Calculated properties

Calculations on Rb3LaF6 (C2/m) with r²SCAN yield a calculated band gap of 6.57 eV.
Calculations on BaCaLa2Ir (P4/mmm) with HSE06 yield a calculated band gap of 0.00 eV.
With HSE06, we obtain for Ga2BAs3 (Imm2) (keeping the Ga2BP3 lattice) a calculated band gap of 1.11 eV.
With r²SCAN, we obtain for Mg2AlGa3O8 (R-3m) (+4.5% shear strain between [11-20] and [1-100]) a calculated band gap of 4.30 eV.